Calculated properties

[HISS] orthorhombic AISe, (100) slab, slab thickness = 11.0 Å: electron affinity = 4.50 eV